{"compound": "β-moly disilicide", "space_group": "P6₂22", "system": "interstitial Cr atom (Crᵢ)", "method": "DD-RSH-CAM", "minimum Cr–Si interatomic distance in charge state 0 [Å]": 2.12, "minimum Cr–Si interatomic distance in charge state -1 [Å]": 2.12, "minimum Cr–Si interatomic distance in charge state -2 [Å]": 2.10}
{"compound": "orthorhombic dinickel silicide (Ni₂Si)", "space_group": "Pnma", "system": "(1 1 1) facet, outer planes as cut: Ni/Ni/Ni/Ni at depths of 0.0/0.2/0.3/0.4 Å, axes: 5.0 × 3.7 × 7.0 Å", "method": "RPBE//rev-vdW-DF2", "remark": "not checked against measurements", "surface formation energy (at mid-range chemical potentials) [J/m^2]": 2.11}
{"compound": "cubic cobalt monosilicide (CoSi)", "space_group": "P2₁3", "system": "freestanding (100) thin film (t = 1.75 nm), 32-atomic-layer slab, Co/Si termination on both sides, each cut 0.87 Å above the adjacent Co/Si layer", "method": "RPBE on rescaled r²SCAN geometries", "remark": "functionals differ widely on its moments", "max. site magnetic moment [μ_B]": 0.24, "lowest site magnetic moment (largest moment taken as positive) [μ_B]": -0.02, "summed site magnetic moments Σm_i per 32-atom cell [μ_B]": 0.96}
{"compound": "elementary step SiH₃F* + * → SiH₃* + F* on Ir(211)", "method": "harmonic transition-state theory on r²SCAN+rVV10//rev-vdW-DF2", "remark": "the same calculation in rev-vdW-DF2 missed its lab check on barriers; the path may rise further; it probably has a faster way to split; only an estimate, as no saddle converged; a reactant or product has no intact minimum; further bonds break past the saddle", "log10 of the forward rate coefficient in s⁻¹ at 200 °C": 10.2, "log10 of the forward rate coefficient in s⁻¹ at 300 °C": 10.4, "log10 of the forward rate coefficient in s⁻¹ at 400 °C": 10.5, "log10 γ at 300 °C, γ = reaction probability per gas-surface collision": -0.6}